Relaxed structures from a DFT study of Cu substituting for Si at the (011) twin boundary in MnP-type NiSi

They can include metastable forms and reference structures, such as a clean host or a free molecule. Learned potentials proposed many of the starting structures, and made any amorphous part.

A bicrystal and its third vector (CuNi80Si79), relaxed in r2SCAN:
160
Lattice="5.111 6.4961 -0.0044 -5.111 6.4961 -0.0049 0.0015 -0.0205 28.6811" pbc="T T T"
Ni 1.278 2.086 0.001
Ni -1.277 2.735 0.005
Ni -1.278 5.333 0.007
Ni 3.833 5.334 0.002
Ni -3.833 5.984 0.004
Ni 1.278 5.983 0
Ni 1.278 8.581 0.005
Ni -1.279 9.231 -0.004
Si -0.402 7.259 0.945
Si 0.401 10.508 0.949
Si -0.401 0.763 0.954
Si 0.402 4.011 0.95
Si -2.846 5.54 1.965
Si 2.265 5.541 1.961
Si -2.267 8.789 1.956
Si 2.848 8.788 1.962
Ni -1.218 4.212 2.688
Ni -3.894 7.459 2.679
Ni 1.218 7.461 2.683
Ni -1.218 10.709 2.678
Ni 1.315 3.664 3.069
Ni -1.316 6.911 3.064
Ni 3.797 6.91 3.068
Ni 1.316 10.16 3.067
Si -0.347 2.344 3.85
Si 0.347 5.593 3.843
Si -0.348 8.842 3.834
Si 0.346 12.087 3.845
Si -2.189 3.999 4.793
Si 2.924 3.999 4.788
Si -2.924 7.244 4.783
Si 2.193 7.248 4.788
Ni 1.243 2.699 5.583
Ni -1.243 5.946 5.589
Ni 3.871 5.945 5.589
Ni 1.239 9.196 5.579
Ni -1.317 2.118 5.936
Ni -3.796 5.361 5.935
Ni 1.321 5.363 5.927
Ni -1.319 8.611 5.918
Si 0.362 0.814 6.694
Si -0.352 4.062 6.702
Si 0.358 7.309 6.685
Si -0.361 10.551 6.702
Si -2.187 5.674 7.675
Si 2.925 5.676 7.672
Si -2.92 8.93 7.664
Si 2.183 8.93 7.664
Ni -1.238 7.623 8.426
Ni 3.874 7.632 8.431
Ni 1.237 10.877 8.446
Ni 1.246 4.38 8.454
Ni 1.307 7.033 8.748
Ni -1.308 3.786 8.763
Ni -3.8 7.038 8.763
Ni -1.323 10.285 8.779
Si 0.378 2.499 9.59
Si -0.358 5.718 9.607
Si 0.372 8.983 9.574
Si -0.379 12.232 9.569
Si -2.886 4.133 10.527
Si -2.201 7.356 10.493
Si 2.89 7.382 10.492
Si 2.156 4.109 10.594
Ni -1.266 2.769 11.221
Ni 1.275 6.099 11.238
Ni -3.894 6.038 11.271
Ni -1.231 9.3 11.264
Ni 1.413 2.159 11.624
Ni 3.767 5.525 11.686
Ni -1.389 5.567 11.657
Ni 1.327 8.771 11.684
Si -0.285 0.971 12.358
Cu 0.306 4.163 12.414
Si -0.264 7.398 12.372
Si 0.27 10.677 12.385
Si 2.087 5.619 13.369
Si -2.948 5.674 13.389
Si -2.166 8.942 13.372
Si 3.004 9.005 13.352
Ni -1.274 6.949 14.314
Ni 3.81 6.952 14.285
Ni -3.837 7.611 14.295
Ni 1.298 7.612 14.318
Ni 1.27 10.202 14.326
Ni -1.271 10.858 14.331
Ni 1.328 3.666 14.464
Ni -1.323 4.37 14.458
Si -0.41 2.419 15.263
Si 0.412 5.67 15.26
Si -0.397 8.92 15.259
Si 0.395 12.195 15.256
Si -2.86 4.165 16.295
Si 2.293 4.174 16.337
Si -2.273 7.414 16.262
Si 2.836 7.402 16.255
Ni 1.219 2.256 16.987
Ni -1.22 5.495 16.998
Ni 3.91 5.502 17.013
Ni 1.222 8.737 17.005
Ni -1.32 2.785 17.392
Ni -3.793 6.042 17.39
Ni 1.322 6.042 17.398
Ni -1.301 9.28 17.394
Si -0.335 0.872 18.161
Si 0.337 4.114 18.162
Si -0.34 7.352 18.154
Si 0.353 10.608 18.165
Si -2.187 5.708 19.105
Si 2.931 5.714 19.112
Si -2.925 8.96 19.093
Si 2.187 8.956 19.107
Ni -1.241 3.761 19.913
Ni -3.866 7.008 19.902
Ni 1.244 7.006 19.91
Ni -1.239 10.258 19.904
Ni 1.317 4.347 20.244
Ni -1.316 7.597 20.23
Ni 3.799 7.601 20.237
Ni 1.32 10.843 20.247
Si 0.368 2.4 21.015
Si -0.365 5.649 21.021
Si 0.366 8.894 21.018
Si -0.361 12.147 21.013
Si -2.191 4.018 21.992
Si 2.921 4.02 21.986
Si -2.913 7.265 21.979
Si 2.199 7.266 21.985
Ni -1.236 8.567 22.749
Ni -1.235 2.071 22.76
Ni -3.87 5.319 22.761
Ni 1.241 5.319 22.756
Ni 1.317 2.657 23.095
Ni -1.312 5.904 23.103
Ni 3.8 5.904 23.1
Ni 1.316 9.152 23.099
Si 0.371 0.708 23.896
Si -0.365 3.955 23.9
Si 0.37 7.203 23.895
Si -0.365 10.451 23.892
Si -2.899 5.549 24.846
Si 2.213 5.549 24.841
Si -2.206 8.797 24.835
Si 2.905 8.798 24.841
Ni 1.243 3.621 25.613
Ni -1.237 6.869 25.609
Ni 3.874 6.869 25.614
Ni 1.243 10.117 25.614
Ni -1.335 4.168 26.005
Ni -3.771 7.416 25.995
Ni 1.341 7.417 25.999
Ni -1.335 10.664 25.996
Si -0.285 2.25 26.728
Si 0.291 5.498 26.723
Si -0.285 8.745 26.719
Si 0.291 11.993 26.723
Si -2.955 3.969 27.738
Si 2.156 3.97 27.733
Si -2.15 7.218 27.728
Si 2.96 7.218 27.733
